cubic NiPt(CN)₆ (nickel(II) hexacyanoplatinate(IV)) [Fm3̄m] was studied in DFT-r2SCAN, where its sizes of spin moments (with spin-orbit coupling, Ni) equals 1.69 μB.
cubic HPu₃Sn [Pm3̄m] was studied in DFT-r2SCAN, where its sizes of spin moments (with spin-orbit coupling, Pu) equals 4.60 μB, its sizes of spin moments (with spin-orbit coupling, Sn) equals 0.26 μB and its net spin moment (with spin-orbit coupling) equals 18.23 μB per formula unit.